{"compound": "CsHgBiBr3Cl3", "space_group": "P1", "method": "DFT (PBEsol)", "remark": "doubtful: it relaxed to a cell whose proportions differ from the given one's by over 8%", "compression modulus [GPa]": 9}
{"compound": "SrAlF6 (strontium aluminum fluoride)", "space_group": "Fm-3m", "system": "(001) in-plane biaxial strain of +1.2%", "method": "hybrid DFT (HSE06)", "electronic DOS in a window of about ±0.2 eV centered on the Fermi energy [states/eV per atom]": 1.546, "energy difference ΔE with respect to the unstrained lattice [meV per atom]": 2.063, "mean in-plane stress σ_∥ (positive = tensile) [GPa]": 1.347}
{"compound": "intermetallic WIr2In", "space_group": "P4/mmm", "method": "HSE12s+SOC", "remark": "without LO-TO splitting", "maximum zone-center phonon frequency (no LO-TO splitting) [cm-1]": 210}
{"compound": "ZnO (zinc oxide)", "space_group": "P3m1", "system": "(0001) in-plane biaxial strain of -2.4%", "method": "hybrid DFT (HSE06)", "unit-cell parameter a [Å]": 3.160, "c-axis length [Å]": 13.41, "density [g/cm³]": 5.825, "nearest-neighbor distance averaged over all atoms [Å]": 1.960, "distance from zinc to the closest atom in its first coordination shell [Å]": 1.959, "first-shell Zn bond distance (max.) [Å]": 1.968, "measured": "unstrained ZnO (phase not stated): density = 5.68 g/cm³ (single crystal, hexagonal, class 6mm)"}
{"compound": "intermetallic ZrAg2In", "space_group": "P2/m", "method": "DFT (PBEsol)", "unit-cell parameter a [Å]": 2.917, "cell parameter along the b axis [Å]": 4.722, "c-axis length [Å]": 5.679, "density [g/cm³]": 8.954, "nearest-neighbor distance averaged over all atoms [Å]": 2.780, "conventional-cell β [deg]": 91.08}
{"compound": "Na2MnSnI6 (sodium manganese tin iodide)", "space_group": "R3", "method": "HISS", "electron effective mass [m₀]": 0.63}
{"compound": "intermetallic Y2Au2Sn", "space_group": "Immm", "method": "DFT (r2SCAN)", "remark": "without LO-TO splitting", "maximum zone-center phonon frequency (no LO-TO splitting) [cm-1]": 169}
{"compound": "YTl2BiSeS3", "space_group": "Pm", "method": "DFT (r2SCAN)", "low-frequency dielectric constant": 53.0}